First-principles data

Compound; Symmetry; System; Functional; Remark; Result
Nb3Au2; No. 139; point defect Ag(Au), 1 in 10; r²SCAN; -; substitution energy E_sub 0.69 eV
AgAuPdSn; P3m1; -; HSE; doubtful: it includes the strain energy of another functional's geometry; formation energy -0.12 eV atom⁻¹
CaBi2S4; -; neutral Bi vacancy in a sheet, 28-atom cell; r²SCAN+D3(BJ)-ATM; doubtful; VBM depth below vacuum 6.11 eV
Ca2HgBr6; No. 12; 2D slab, 2 layers; r²SCAN+D3(BJ); -; VBM depth below vacuum 7.46 eV